When Sr2CaAg (#99) is calculated with r2SCAN meta-GGA, the E_form is -0.1 eV/atom.